Computed values

- triclinic C8H18N2O12Se2V2 (P-1): r²SCAN+U+rVV10 conduction-band effective mass 31.00 m_e
- monoclinic La2Cl3 (C2/m): r²SCAN+rVV10 conduction-band effective mass 2.40 m_e
- orthorhombic Ac3TaO7 (Cmcm): DFT (r2SCAN) conduction-band effective mass 2.20 m_e
- cubic Cs2SrCoF6 (Fm-3m): r²SCAN+U conduction-band effective mass 42.00 m_e
- hexagonal BaZnSiO4 (P6_3): DFT (r2SCAN) conduction-band effective mass 0.46 m_e
- trigonal GdAg2InO4 (P-3m1): DFT (r2SCAN) conduction-band effective mass 0.41 m_e
- tetragonal MnGa2Se4 (P-42m): r²SCAN+rVV10 conduction-band effective mass 0.22 m_e
- BaSiH6 (R-3m): DFT (r2SCAN) conduction-band effective mass 0.36 m_e